First-principles data

underdense amorphous InGaZnO4 of density 5.53 g/cm³, In atom (neighbours O at 2.08, 2.15, 2.17, 2.22, 2.31 and 2.32 Å; nearest metal Zn at 3.23 Å; 2.85 Å from the defect) at interstitial H (charge +1; as a hydroxyl; nearest metals Zn at 2.6 Å, In at 2.7 Å, In at 2.8 Å, Ga at 3.2 Å and Ga at 3.2 Å) by HSE06 ΔSCF on r2SCAN geometries (remark: not checked against measurements; a learned potential made the glass; includes a lasting rearrangement of the glass; without the cell's charged background, about 0.2 eV higher per unit of positive charge) => In 3d XPS binding energy shift vs. the mean over In atoms in the defect-free film 0.04 eV